We ran PBEsol on ordered Hf2In0.5Ga0.5 in Cmmm, no. 65 and found that its density of states within about 0.2 eV of the Fermi energy is 0.432 states/eV per atom. We ran MVS on InNZn in P4/nmm, no. 129 and found that its density of states within about 0.2 eV of the Fermi energy is 0.323 states/eV per atom. When Na4O5Te in I4, no. 79 ((110)-plane biaxial strain: -0.5%) is calculated with r²SCAN, the elastic strain energy is 0.233 meV atom⁻¹ and the avg. in-plane stress (+ = tension) is -0.599 GPa. When Al4CoCu4Ni in Cm, no. 8 (external pressure of 4.5 GPa) is calculated with r²SCAN, the longest Al bond length in the first coordination shell is 2.989 Å and the relative volume variation is -3.001 %. We ran PBEsol on I6NbRb2 in Fm-3m, no. 225 (remark: without LO-TO splitting) and found that its highest optical phonon frequency at Γ is 186 cm⁻¹. We ran r²SCAN on Ag2MgSe4Zr in I-4, no. 82 ((001)-plane biaxial strain: +1.2%) and found that its V/N is 28 Å3/atom. When AgCl4Cu2 in P-42m, no. 111 is calculated with r²SCAN, the ΔE_f is -0.6 eV atom⁻¹. We ran PET-OMat-S (machine-learned potential) on Co3FeNi4 in Cm, no. 8 and found that its V/N is 11 Å3/atom. When NiO6Y2Zn in R-3, no. 148 (in the Y2PdZnO6 lattice) is calculated with HSE06, the calculated smallest direct gap is 2.815 eV and the hole effective mass (harmonic mean over directions) is 1.506 m₀. We ran PBEsol on Sc3InN4 in Pm-3m (+2% biaxial strain in the (001) plane, other dimensions held) (remark: doubtful) and found that its low-frequency dielectric constant is 94. We ran PBEsol on Ag2MnF6 in C2/m (remark: doubtful) and found that its hole effective mass (harmonic mean over directions) is 3.841 m₀. When Cd5S2Te4Zn in P3m1, no. 156 is calculated with r²SCAN, the lowest zone-centre optic mode frequency (negative when imaginary) is 17.86 cm⁻¹. When N2O2Pt in R-3m, no. 166 (uniaxial [1-100] strain of +1.2%) is calculated with rev-vdW-DF2, the median photon energy hν for optical transitions is 4.540 eV, the elastic strain energy is 1.003 meV atom⁻¹ and the uniaxial stress (tension positive) is 2.145 GPa. When chalcopyrite copper gallium ditelluride (+1% strain along the [110] axis, no transverse cell relaxation) is calculated with HSE06, the CBM effective mass is 0.10 m₀. We ran PET-OMAD-S (machine-learned potential) on Ba2BiTaO6 in R-3 (at 6 GPa) and found that its V/N is 15 Å3/atom. When ZrHfCrC in P-6m2 is calculated with PBEsol, the ΔE_f is -0.1 eV atom⁻¹. We ran TASK on C14H12N2Se4 in P-1, no. 2 (external pressure of 2 GPa) and found that its CBM effective mass is 1.06 m₀. When Al4As4TeZn in R3m, no. 160 (in the ZnAl4As4Se lattice) is calculated with r2SCAN0, the calculated band-gap energy is 2.7 eV. We ran PBEsol on CoNi6Pd in Pmm2, no. 25 and found that its density of states within about 0.2 eV of the Fermi energy is 1.587 states/eV per atom, its electron spin polarization in an energy window around E_F is -78.24 % and its highest spin magnetic moment among all atomic sites is 1.813 Bohr magnetons. When Na2O6RuSc in I4/mmm, no. 139 is calculated with PBEsol, the density of states within about 0.4 eV of the Fermi energy is 0.372 states/eV per atom. When AsInS2 in C2/m, no. 12 is calculated with PBEsol, the hole effective mass (harmonic mean over directions) is 0.551 m₀. When O2Se2Sr2Zr in I4/mmm, no. 139 is calculated with mBEEF, the ΔE_f is -2.8 eV atom⁻¹. When F14In2SbSc3 in Imm2, no. 44 is calculated with sX-LDA, the calculated smallest direct gap is 4.597 eV. We ran LDA on Au2CaMgSi2 in P-3m1, no. 164 and found that its density of states within about 0.2 eV of the Fermi energy is 0.339 states/eV per atom.